Calculated properties

| crystal | space group | method | result |
|---|---|---|---|
| tetragonal Pd6AgAu | P4/mmm, No. 123 | r²SCAN | avg. Bader vol. (Pd) 15.3 Å³; avg. Bader vol. (Ag) 14.8 Å³; avg. Bader vol. (Au) 17.1 Å³ |
| orthorhombic Ho(SeO3)Cl | Pnma, No. 62 | r²SCAN | avg. Bader vol. (Ho) 13.3 Å³; avg. Bader vol. (Se) 16.4 Å³; avg. Bader vol. (Cl) 33.0 Å³; avg. Bader vol. (O) 15.7 Å³ |
| hexagonal Mg2Ti3O8 | P6_3mc, No. 186 | r²SCAN | avg. Bader vol. (Mg) 4.9 Å³; avg. Bader vol. (Ti) 6.9 Å³; avg. Bader vol. (O) 13.9 Å³ |
| orthorhombic Gd3YAu4 | Pmm2, No. 25 | r²SCAN | avg. Bader vol. (Gd) 18.6 Å³; avg. Bader vol. (Y) 16.3 Å³; avg. Bader vol. (Au) 30.7 Å³ |
| monoclinic CsOH·3H2O | P2_1/c, No. 14 | r²SCAN+rVV10 | avg. Bader vol. (Cs) 36.9 Å³; avg. Bader vol. (O) 18.3 Å³; avg. Bader vol. (H) 1.6 Å³ |
| hexagonal InHf3N2 | P6_3/mmc, No. 194 | r²SCAN | avg. Bader vol. (In) 24.8 Å³; avg. Bader vol. (Hf) 13.7 Å³; avg. Bader vol. (N) 12.0 Å³ |
| monoclinic Rh2Bi5 | C2/c, No. 15 | r²SCAN+rVV10 | avg. Bader vol. (Rh) 20.1 Å³; avg. Bader vol. (Bi) 26.5 Å³ |
| La5Mn2B6 | R-3m | r²SCAN | avg. Bader vol. (La) 28.8 Å³; avg. Bader vol. (Mn) 16.2 Å³; avg. Bader vol. (B) 9.2 Å³ |
| tetragonal Tl2HgSiSe4 | I-42m, No. 121 | r²SCAN+rVV10 | avg. Bader vol. (Tl) 27.6 Å³; avg. Bader vol. (Hg) 24.4 Å³; avg. Bader vol. (Si) 8.6 Å³; avg. Bader vol. (Se) 31.4 Å³ |
| Sc3CoAl | C2/m | r²SCAN | avg. Bader vol. (Sc) 14.7 Å³; avg. Bader vol. (Co) 29.1 Å³; avg. Bader vol. (Al) 22.3 Å³ |
| orthorhombic LaRhCuAl5 | Imm2, No. 44 | r²SCAN | avg. Bader vol. (La) 22.8 Å³; avg. Bader vol. (Rh) 34.8 Å³; avg. Bader vol. (Cu) 26.4 Å³; avg. Bader vol. (Al) 11.9 Å³ |
| orthorhombic Cu2PdSn | Pmmn, No. 59 | r²SCAN | avg. Bader vol. (Cu) 12.4 Å³; avg. Bader vol. (Pd) 17.1 Å³; avg. Bader vol. (Sn) 16.9 Å³ |
| ScMgInGa | Pmmm | r²SCAN | avg. Bader vol. (Sc) 12.9 Å³; avg. Bader vol. (Mg) 7.0 Å³; avg. Bader vol. (In) 31.4 Å³; avg. Bader vol. (Ga) 28.3 Å³ |
| SmMn4Co8 | I4/mmm | r²SCAN | avg. Bader vol. (Sm) 16.9 Å³; avg. Bader vol. (Mn) 11.9 Å³; avg. Bader vol. (Co) 13.5 Å³ |
| monoclinic YScNi | P2_1/m, No. 11 | r²SCAN | avg. Bader vol. (Y) 18.3 Å³; avg. Bader vol. (Sc) 13.7 Å³; avg. Bader vol. (Ni) 31.5 Å³ |
| Li2ScIO6 | R3 | r²SCAN | avg. Bader vol. (Li) 3.0 Å³; avg. Bader vol. (Sc) 8.4 Å³; avg. Bader vol. (I) 8.2 Å³; avg. Bader vol. (O) 13.6 Å³ |
| monoclinic K2Y2ZrSe6 | C2/m, No. 12 | r²SCAN+rVV10 | avg. Bader vol. (K) 21.9 Å³; avg. Bader vol. (Y) 15.0 Å³; avg. Bader vol. (Zr) 13.6 Å³; avg. Bader vol. (Se) 38.7 Å³ |
| orthorhombic BaInSn2 | Pnma, No. 62 | r²SCAN | avg. Bader vol. (Ba) 30.3 Å³; avg. Bader vol. (In) 31.4 Å³; avg. Bader vol. (Sn) 35.9 Å³ |
| orthorhombic Y6MgIn5 | Cmmm, No. 65 | r²SCAN | avg. Bader vol. (Y) 19.1 Å³; avg. Bader vol. (Mg) 17.6 Å³; avg. Bader vol. (In) 37.1 Å³ |
| orthorhombic Ca6RhPt | Amm2, No. 38 | r²SCAN+rVV10 | avg. Bader vol. (Ca) 21.5 Å³; avg. Bader vol. (Rh) 55.4 Å³; avg. Bader vol. (Pt) 54.4 Å³ |
| hexagonal SrRh4Ga6 | P-6m2, No. 187 | r²SCAN | avg. Bader vol. (Sr) 17.4 Å³; avg. Bader vol. (Rh) 19.7 Å³; avg. Bader vol. (Ga) 14.5 Å³ |
| orthorhombic ZrTi2Bi | Cmcm, No. 63 | r²SCAN | avg. Bader vol. (Zr) 18.6 Å³; avg. Bader vol. (Ti) 16.2 Å³; avg. Bader vol. (Bi) 32.5 Å³ |
| BaLaCuTiO6 | Pmma | r²SCAN | avg. Bader vol. (Ba) 19.9 Å³; avg. Bader vol. (La) 17.6 Å³; avg. Bader vol. (Cu) 7.1 Å³; avg. Bader vol. (Ti) 6.8 Å³; avg. Bader vol. (O) 11.6 Å³ |
| Ca4HoO(BO3)3 | Cm | r²SCAN | avg. Bader vol. (Ca) 11.7 Å³; avg. Bader vol. (Ho) 13.5 Å³; avg. Bader vol. (B) 1.6 Å³; avg. Bader vol. (O) 15.6 Å³ |